Simulation summary

Calculations on a Zn atom (bonded to 4 O; 2.36 Å from the defect) at interstitial H (charge +1; as a hydroxyl; nearest metals Zn at 2.4 Å, Zn at 2.5 Å, In at 2.6 Å, Ga at 2.9 Å and In at 3.0 Å) in amorphous InGaZnO4 generated with a cooling rate of 3 K/ps with HSE06 on r²SCAN geometries (remark: such values missed their lab check; a learned potential made the glass; includes a lasting rearrangement of the glass) yield a ⁶⁷Zn quadrupole coupling C_Q (eQV_zz/h) of 24.9 MHz.